Calculated properties

La4AsNSe2 (P2/m)
functional: r²SCAN+rVV10
interband contribution to ε_2 at 0.5 eV: 32
interband contribution to ε_2 at 0.75 eV: 13
interband contribution to ε_2 at 1 eV: 8.2
interband contribution to ε_2 at 1.25 eV: 6.0
interband contribution to ε_2 at 1.5 eV: 2.9
interband contribution to ε_2 at 2 eV: 1.2

CdTlKBr6 (P312)
functional: r²SCAN+rVV10
ab-plane effective electron mass: 0.73 m0
c-axis electron effective mass: 0.64 m0

TaTiCrO6 (P-31c)
functional: r²SCAN+U
ab-plane effective electron mass: 1.6 m0
c-axis electron effective mass: 2.1 m0

MgV2O4 (Pbcm)
functional: r²SCAN+U
net spin moment: 0.00 μB per atom